Simulation summary

crystal, case, theory, remark, result
a-SiO2 with an OH site density of 4.1 sites/nm², "full inhibitor layer of acetylacetone (enol) (bound by Hacac → C5H7O2* + H*, opening a bond of the surface), 1.45 nm² cell, 0.7 molecules per nm²", r2SCAN+rVV10, one more molecule would fit; one patch of a glass that a learned potential made; the slab has a lower form; this layer may not form, slab E_HOMO (vacuum level = 0) -6.71 eV; slab CBM vs. vacuum -2.77 eV
reduced-density amorphous InGaZnO4 (ρ = 5.24 g cm⁻³), "O atom (bonded to 1 In, 1 Ga and 1 Zn; 2.97 Å from the defect) at an O vacancy holding two H (charge 0; as two H on metals; the missing O was bonded to 2 In and 2 Zn; nearest metals Zn at 2.1 Å, In at 2.2 Å, Zn at 2.6 Å, In at 3.2 Å and Ga at 3.4 Å)", LAK on r2SCAN geometries, such values missed their lab check; a learned potential made the glass; includes a lasting rearrangement of the glass, C_Q (e²qQ/h) of ¹⁷O 5.23 MHz
oxygen vacancy in amorphous In–Ga–O (In:Ga = 3:1), "180-atom sample no. 8, Fermi level at the conduction band minimum, against ½O2", DFT (r2SCAN), a learned potential made the glass; not checked against measurements, "formation energy E^f[X^q] of the lowest-energy site, q = 0 2.47 eV"
exit-channel complex of the gas-phase WF6 + HOSiH2OSiH2OH → W(OSiH2OSiH2OH)F5 + HF reaction, singlet; second reactant: a molecular model of a pair of neighbouring silanols; surface modeled: silica, PW6B95-D3(BJ)//ωB97X-D3(BJ), not checked against measurements, relative enthalpy at 298 K (vs. separated reactants) -57.3 kJ mol⁻¹
one H atom captured in an O vacancy in a-InGaZnO_x (In:Ga:Zn = 2:1:1), mean over sites, HSE06 + transition-state theory with r2SCAN prefactors, a learned potential made the glass; not checked against measurements, "log10 rate constant (s⁻¹) at 100 °C for transfer of H from metal to oxygen forming OH, lowest-barrier path, charge state +1 -2.5; log10 rate constant (s⁻¹) at 250 °C for transfer of H from metal to oxygen forming OH, lowest-barrier path, charge state +1 2.0; log10 rate constant (s⁻¹) at 400 °C for transfer of H from metal to oxygen forming OH, lowest-barrier path, charge state +1 4.5"
Si–O bond cleavage in Si(OH)F2-OSiH3 (a cluster model of SiO2) by F⁻ in aqueous solution, "1 further explicit water, etchant at 1 mol/L, associative path", ωB97M-V/SMD//B3LYP-D4, "this method missed its lab check; the change with temperature is unreliable; with so few waters the separated reactants lie too high, so the etchant seems too reactive", ΔG‡ at 80 °C (maximum rise in G from the reactants or any prior minimum) 80.8 kJ mol⁻¹; lg(k/s⁻¹) per bond from Eyring theory at 80 °C and c(etchant) = 1 mol/L 0.9
elementary step MoO(OH)Cl2* + * → MoO2Cl2* + H* on Mo(110), -, optB88-vdW//rev-vdW-DF2, this method puts whole depositions too far uphill, reaction energy for separately adsorbed reactants and products -1.02 eV
interstitial H in amorphous In-Zn-O with an In/Zn atomic ratio of 2/1, "charge +1, as a hydroxyl whose O is bonded to Zn at 2.11 Å, In at 2.14 Å, In at 2.35 Å, with the next O 2.14 Å from H", DFT (r2SCAN), a learned potential made the glass; this method's wavenumbers just missed their lab check, O-H stretching vibration wavenumber without anharmonic correction 3560 1/cm; length of the O–H bond 0.976 Å; Bader charge of H 0.61 e